Crystal, System, Theory, Remark, Ionisation energy [eV]
SnSSe, 2D form, HSE06@PBE, doubtful, 5.96